Computed values

Formula  Case  Theory  Remark  Result
gas-phase reaction Pt(dmamp)2 → Pt(dmamp) + dmamp  dmamp: 1-dimethylamino-2-methyl-2-propoxo  ωB97M(2)//PBE0-D3(BJ)  not checked against measurements; far from the other functionals  bond dissociation enthalpy, ΔH_298 556.1 kJ/mol
H_i near the a-ZrO2/a-Al2O3 interface  2.2 Å into the amorphous Al2O3 from interface 1, bonded to 1 O at charge +1, bonded to 1 Al at charge -1, Fermi level at the VBM of amorphous ZrO2, against H2 molecules  r2SCAN  one site in one model; the H stays a proton, with its electrons on the stack's own atoms; not checked against measurements  defect formation energy in charge state 0 1.02 eV
amorphous InGaZnO_x (In/Ga/Zn molar ratio 1/3/2)  Zn atom (bonded to 4 O; 3.25 Å from the defect) at an O vacancy holding one H (charge +1; as H on metal; the missing O was bonded to 1 In, 1 Ga and 1 Zn; nearest metals Zn at 1.8 Å, In at 2.2 Å, Ga at 2.7 Å, Zn at 3.3 Å and Zn at 3.7 Å)  r2SCAN  not checked against measurements; a learned potential made the glass; without the cell's charged background, about 0.2 eV higher per unit of positive charge; with the core hole its sign may differ  initial-state ΔBE(Zn 1s) vs. the Zn mean in the defect-free film 0.10 eV; defect-induced initial-state shift in the Zn 1s binding energy of the same atom 0.02 eV
CH3CH(CH2)OH(a) → CH3C(CH2)OH(a) + H(a) on the Cu(111) facet  -  optB88-vdW//rev-vdW-DF2  the same calculation in rev-vdW-DF2 missed its lab check  Ea from the adsorbed reactant 0.91 eV
α-cristobalite SiO2(101) with mixed OSiMe3/OH termination (2.4 and 2.4 nm⁻², respectively)  etch step (*O)Si(CH3)3 + SF4(g) → (*O)SiF(CH3)2 + CH3(SF3)(g) (SF4 replacing CH3), 1.63 nm² cell  r2SCAN+rVV10  -  ZPVE correction to the activation barrier from the adsorbed state -0.02 eV; ΔZPE of the transition state relative to the separated reactants 0.01 eV; ZPE contribution to the adsorption energy of the unreacted adsorbed state 0.03 eV; ZPE correction to the reaction energy (separated reactants → separated products) 0.02 eV
fluorinated (-111) facet of m-ZrO2 carrying 18.0 F per square nanometre  ligand transfer F* + AlCl(CH3)2 → Cl* + AlF(CH3)2, which hands Cl to a top Zr atom (originally bonded to 5 F and 3 O), 1.33 nm² cell  rev-vdW-DF2//r2SCAN+rVV10  r2SCAN+rVV10 missed its lab check on barriers; a higher saddle may lie on the way; other bonds change too; the barrier may be largely the molecule's release from another site; the product has a lower form; the starting site has a lower form; the surface is metastable, as it has a lower form  Ea,overall (largest rise from any state to a later one, incl. desorption) 2.13 eV
a-Si3N4 slab terminated by NH2 (4.3 nm⁻²) and NH (4.3 nm⁻²)  tricarbonyl(1,3-cyclohexadiene)ruthenium adsorbed on a full inhibitor layer of acetic acid (bound by AcOH + NH2* → C2H3O2* + NH3; 4.3 per nm²), less one molecule per cell,, 1.16 nm² cell  rev-vdW-DF2//r2SCAN+rVV10  not checked against measurements; one patch of a glass that a learned potential made; the slab has a lower form  molecular adsorption energy (negative if bound) -0.64 eV
m-HfO2  interstitial B, net spin 0 μB at charge -1 and 1 μB at charge -2  DD-r2SCAN  a lower electronic state was found; one charge is never the lowest (negative U); the host also self-traps holes; such values missed their lab check  vertical photoluminescence energy for hole capture at charge -2 3.98 eV
gaseous Mo(NH2)2  name: diamidomolybdenum  binary-encounter-Bethe (BEB) theory on Hartree-Fock orbitals with an ωB97M-V threshold  not checked against measurements; Hartree-Fock's electronic state may differ from DFT's  electron collisional ionisation rate coefficient in a Maxwellian plasma with kT_e = 2 eV 6.9e-16 m³/s; electron collisional ionisation rate coefficient in a Maxwellian plasma with kT_e = 3 eV 4e-15 m³/s; electron collisional ionisation rate coefficient in a Maxwellian plasma with kT_e = 5 eV 2e-14 m³/s; electron collisional ionisation rate coefficient in a Maxwellian plasma with kT_e = 10 eV 8.6e-14 m³/s
aqueous conversion of [Ti(C2H5NO2)(OH)3(H2O)2]⁺ (distorted octahedral, singlet, ligand bound by 1 carboxyl O, protonated at amine N) to [TiO(C2H5NO2)(OH)(H2O)2]⁺ (square pyramidal, singlet, ligand bound by 1 carboxyl O, protonated at amine N)  balanced by liquid water; ligand, in any protonation state: glycinate  r2SCAN-D4/SMD//B3LYP-D4 with no outer waters  not checked against measurements  ΔG° at 25 °C 12.7 kJ/mol
a regular Si-Si bond near the interface of Si4O5N2 on Si(001)  0.1 Å into the amorphous Si4O5N2 from interface 2, total charge 0, reaction: Si-Si + HF → Si-F + H-Si  HSE06  one path at one site in one model; the reactants have a lower arrangement; not checked against measurements  energy change from the isolated neutral site and gaseous HF to the initial state 0.33 eV
AlN(0001), with NH2 on three in four of the top Al atoms and NH3 on the rest  surface N atom (bonded to 4 Al; 2.5 Å below the surface's top heavy atom; one of 12 alike)  r2SCAN ΔSCF on r2SCAN+rVV10 geometries  its lab check passed, but had no case like this; the slab has an unscreened polarization field; the slab's own field lowers the top's lines by roughly 0.55 eV against the substrate's  N 1s binding energy shift relative to the substrate peak -0.21 eV; initial-state part of BE(N 1s) − BE(substrate N 1s) -0.34 eV
bixbyite In2O3  Rh on the In site, on the 8a site with 6 O neighbours at a mean 2.18 Å  r2SCAN with HSE06 band edges  less sure for a partly filled d or f shell; the carriers may be the host's own; a charge may not be stable; the host's gap may be too narrow  transition level ε(+2/+3) measured from the VBM 0.32 eV; transition level ε(+2/+3) measured down from the CBM 2.29 eV
amorphous Al2O3 surface bearing 7.2 OH groups per nm²  reaction O-H* + WCl5 → O-WCl4* + HCl at a full inhibitor layer of acetylacetone (enol) (bound by Hacac + OH* → C5H7O2* + H2O; 3.6 per nm²), less one molecule per cell,, 1.11 nm² cell, gas at 10 Pa  transition-state theory on r2SCAN+rVV10  not checked against measurements; from a constrained structure, not a true saddle; one patch of a glass that a learned potential made; the slab has a lower form; the top may be a constrained point on the way into the layer; with estimated vibrations  Arrhenius activation energy for reaction from the adsorbed state (400 °C) 0.71 eV; base-10 logarithm of the Arrhenius A factor for reaction from the adsorbed precursor state in s⁻¹ at 400 °C 13.2; common logarithm of the forward reaction rate coefficient (per second, from the adsorbed state) at 400 °C 7.9; log10 of the probability of reaction per gas-surface collision at 400 °C -1.7
[RuF3(H2O)3]⁺ in aqueous solution  octahedral, triplet  B3LYP-D4/C-PCM with 12 explicit outer waters  -  average ruthenium–fluorine bond length 1.920 Å; average Ru–OH₂ bond length 2.009 Å; H-bond count with outer waters (solute as donor) 6; total number of HBs accepted from the outer solvating waters 2
one Hf atom on a free-standing trigonal-prismatic (1H) WS2 monolayer missing two adjacent S atoms from its upper face  -  r2SCAN+rVV10  this method missed its lab check  binding energy at the global-minimum site with respect to the free atom, positive if bound 6.57 eV; penetration transition-state energy vs. free atom -1.98 eV; lowest-energy-site energy with respect to bulk hafnium 0.11 eV; transition-state energy of through-layer migration, bulk hafnium as reference 4.71 eV; relative energy of the deepest site (zero: adatom on pristine sheet) -4.40 eV; relative energy of the pass-through transition state (zero: adatom on pristine sheet) 0.19 eV
bare Si0.5Ge0.5(100), with buckled dimers (p(2×2))  etch step CCl4(g) → CCl2 (near the surface, with no covalent bond to it) + Cl (on 1 Ge) + Cl (on 1 Si) (CCl4 breaking its C-Cl bond), 1.22 nm² cell  r2SCAN+rVV10  its k-points omit Γ, so the gap may be too wide; one random arrangement of the alloy  E_HOMO (slab, before reaction, vs. vacuum) -5.29 eV; E_LUMO (slab, before reaction, vs. vacuum) -4.72 eV
the gas-phase dissociative electron attachment e⁻ + InF3(NHMe2) → InF2(NHMe2) + F⁻  -  r2SCAN-D4//ωB97X-D3(BJ)  not checked against measurements  thermochemical reaction threshold ΔE(0 K) 1.45 eV
a-GeS2  over 5 cells of 102 atoms  r2SCAN on r2SCAN+rVV10 geometries  a learned potential made the glass  theoretical Γ-point bandgap (median, with band-tail states) 1.51 eV
amorphous InGaZnO4 of low density (4.75 g/cm³)  Ga atom (with a share of the trapped electrons; neighbours O at 1.82, 1.85 and 1.88 Å; nearest metal In at 2.65 Å; 1.9 Å from the defect) at an O vacancy holding one H (charge -1; as H on metal; the missing O was bonded to 2 In and 1 Ga; nearest metals Ga at 1.9 Å, In at 2.0 Å, In at 2.2 Å, Zn at 3.3 Å and Zn at 3.4 Å)  HSE06 on r2SCAN geometries  such values missed their lab check; a learned potential made the glass; the structure isn't a minimum in HSE06; metals trap two of the electrons, and in HSE06 such forms are almost never as stable as charge +1  gallium-71 quadrupolar coupling C_Q 11.7 MHz; quadrupolar asymmetry 0.65
CH3C(O)CHC(CH)O* on Si-terminated CoSi2(111)  -  rev-vdW-DF2  -  adsorbate net charge from Bader charge analysis -2.15 e; ΔWF on adsorption, 1.12 nm² per adsorbate -0.60 eV; largest harmonic frequency of the adsorbed species 3095 cm-1
aluminum-doped wurtzite Ga0.75Sc0.25N (8.33% of cation sites)  stress-free, one quasi-random Ga32Sc12Al4N48 cell, lowest unconstrained path found for polarization reversal in 48 formula units  LDA  not checked against measurements  ferroelectric switching energy barrier 91.1 meV per formula unit
I2 stacking fault on (0001) in a random wurtzite Al0.667Sc0.333N alloy  without segregation  r2SCAN  this method missed its lab check; a relaxation didn't converge  fault energy γ 503 mJ/m²
CH3OH(ads) → CH2OH(ads) + H(ads) on Ir(111) at a F precoverage of 13.6 nm⁻²  1.03 nm² cell  harmonic transition-state theory on r2SCAN+rVV10//rev-vdW-DF2  the same calculation in rev-vdW-DF2 missed its lab check on clean surfaces' barriers  log10 of the forward rate constant in s⁻¹ at 200 °C 7.2; log10 of the forward rate constant in s⁻¹ at 300 °C 8.1; log10 of the forward rate constant in s⁻¹ at 400 °C 8.7; log10 of the reverse rate constant in s⁻¹ at 300 °C, per site at unit coverages 7.6